Computed values

At the GGA-PBEsol level, the band of the bend of OH bonded to Si (one mode per cell) at the reacting site before the step O-H* + (O)2MoCl3* → (O)3MoCl2* + HCl (earlier: MoCl5 binds at O-H and loses Cl as HCl, then the grafted group loses Cl as HCl to another O-H) on amorphous SiO2 with 4.1 OH per nm² (1.5 nm² cell) (remark: not checked against measurements; one small patch, and a learned potential made the glass) shows an IR band intensity per simulation cell (electric field along the surface normal) of 23 km/mol.

At the rev-vdW-DF2 level, the band of the skeletal bend at Si bonded to two C, N and O (mixed with the antisymmetric Hf-O stretch of O bonded to two Hf and Si; the higher in wavenumber of 2 such; one mode per cell) at the reacting site after the step SiMe2(NMe2)2 → SiMe2(NMe2)* + NMe2* on bare (-111) surface of monoclinic HfO2 (1.3 nm² cell) (remark: not checked against measurements; the product may have lower forms; less sure, as it couples to atoms that were held) shows an IR band intensity per simulation cell (electric field along the surface normal) of 5.5 km/mol.

At the HSE06-D3(BJ) level, the band of the symmetric Si-C stretch of CH3 bonded to Si (one mode per cell) at the reacting site after the step O-H* + SiMe3Cl → O-SiMe3* + HCl on hydroxylated α-Al2O3(0001), with 15.3 bridging OH per nm² (1.4 nm² cell) (remark: not checked against measurements; the product may have lower forms; less sure, as it couples to atoms that were held) shows an IR band intensity per simulation cell (electric field along the surface normal) of 29 km/mol.

According to GGA-PBEsol, the band of the symmetric B-H stretch of BH2 bonded to two Si (one mode per cell) at the reacting site after the step BH3(g) → BH2* + H* (at neighbouring atoms of two dimers in one row (bare Si and bare Si)) on H/Si(001)-(2×1) (fully covered apart from the reacting sites) (2.4 nm² cell) (remark: not checked against measurements; the product may have lower forms; rough, from few k-points) has an in-plane IR intensity per cell (x + y) of 140 km/mol.

At the GGA-PBEsol level, the band of the wag of NH2 bonded to Hf and Si (mixed with the twist of NH2 bonded to Hf and Si; the higher in wavenumber of 2 such; one mode per cell) at the reacting site before the step N-HfCl2(NH2)* + NH3 → N-HfCl(NH2)2* + HCl (earlier: HfCl4 binds at N-H and loses Cl as HCl, then NH3 replaces the grafted group's Cl with NH2, releasing HCl) on β-Si3N4(0001) with 6.0 NH2/nm² and 6.0 NH/nm² (1.5 nm² cell) (remark: not checked against measurements) shows an IR band intensity per simulation cell (electric field along the surface normal) of 21 km/mol.

At the GGA-PBEsol level, the band of the O-H stretch of weakly hydrogen-bonded OH bonded to Ga (one mode per cell) at the reacting site before the step O-H* + SiMe3(NMe2) → O-SiMe3* + HNMe2 on amorphous InGaZnO4 with 6.9 OH per nm² (1.2 nm² cell) (remark: not checked against measurements; one small patch, and a learned potential made the glass) shows an IR band intensity per simulation cell (electric field along the surface normal) of 0.0 km/mol.

According to GGA-PBEsol, the band of the rock of CH3 bonded to C (2 modes per cell) at the reacting site before the step Et* → CH2=CH2* + H* (earlier: Et is adsorbed alone) on bare Ru(0001) surface (1.0 nm² cell) (remark: not checked against measurements) has an IR band intensity per simulation cell (electric field along the surface normal) of 0.1 km/mol.